Simulation summary

Crystal & Space group & System & Method & Remark & Result & experiment \\
\hline
BiSeO & I4/mmm & - & DFT (PBEsol) & - & bulk modulus K 77 GPa & - \\
ZrCdIn2 & P4/mmm & - & DFT (PBEsol) & - & lowest optical-branch frequency at the BZ center (negative for an imaginary mode) 106.1 1/cm & - \\
B7NP6 & I-4m2 & - & B3PW91 & - & calculated Eg (direct) 1.802 eV & - \\
BAl4As4Sb & I-4m2 & +4.5% shear strain between [100] and [001] & PET-OMAD-S+D3(BJ) (machine-learned potential) & without LO-TO splitting & highest Γ-point phonon frequency 561 1/cm & - \\
CdAs2 & I4122 & - & r2SCAN meta-GGA & - & calculated energy band gap 0.6 eV & band gap 1.0 eV (298 K) \\
InBiO2 & R-3m & - & r2SCAN meta-GGA & without LO-TO splitting & highest Γ-point phonon frequency 528 1/cm & - \\
YZr2Ni & P4mm & - & DFT-LDA & - & mean density of states in a window of roughly ±0.2 eV centred on EF 1.080 states/eV per atom; average vF 2.872 10⁵ m/s & - \\
CuSnS3 & R-3 & - & rVV10 & without LO-TO splitting & highest Γ-point phonon frequency 322 1/cm & - \\
Ag2GeTe2S & Cmc2_1 & at 2 GPa & GAM & - & average volume per atom 29 A^3/atom & - \\
V6RuPd & Pm-3 & - & BEEF-vdW & - & formation energy per atom -0.2 eV atom⁻¹ & - \\
Cs2AuBr & Cmcm & - & DFT (PBEsol) & - & polycrystalline transverse sound velocity 1.062 km/s; elastic Debye temperature θD 100.7 K & - \\
Hf2TaNbC4 & P2/m & at the lattice parameters of Ti2TaNbC4 & r2SCAN meta-GGA & - & intrinsic resistivity at 300 K 12 uOhm cm & - \\